Calculated properties

According to r2SCAN+rVV10, CdAlAsSe (R3m, rhombohedral) has a V/N of 25.1 Å³/atom.

At the r2SCAN level, Ba6Au3Sb (Amm2, orthorhombic) shows a ΔH_f of -0.76 eV per atom.

According to r2SCAN, K3SiS3 (C2/m, monoclinic) has a calculated energy gap of 3.47 eV.

At the r2SCAN level, Ti6AlSb (211) (Pm-3, cubic) shows an E_vac − E_F of 3.62 eV.

According to r2SCAN, without spin-orbit coupling, over all directions, LiGe2N3 (Cmc21, orthorhombic) has a m_e* of 0.32 m0.

According to r2SCAN+rVV10, Sc3SbS (C2/c, monoclinic) has a shear modulus G of 43 GPa and an E of 109 GPa.

According to r2SCAN, Sc6SbSe5 (131) (C2/m, monoclinic) has a surface energy per unit area of 0.51 J m⁻².

At the r2SCAN+rVV10 level, La2MgCu2 (P4/mbm, tetragonal) shows a shear modulus G of 17 GPa and an E of 46 GPa.

At the r2SCAN level, ordered Mg0.25Cd0.25Zn0.5O (I-42m, tetragonal) shows a V/N of 12.8 Å³/atom.

According to r2SCAN (on a learned potential's structures, which DFT didn't relax again where its forces were small, with any size correction from that potential's own relaxations), GdGaO3 (Pnma) (remark: here with no correction for the supercell's size) has a 3D O vacancy migration barrier of 0.54 eV.

According to r2SCAN, LaTb18Os35Si36 (C2, monoclinic) has a density of 11.64 g/cc, an energy above the convex hull of competing phases of 46 meV/atom and a DOS at the Fermi level of 0.50 per eV per atom.

At the r2SCAN level, ThFe3Al2 (10-11) (P6/mmm, hexagonal) shows a surface energy per unit area of 1.82 J m⁻².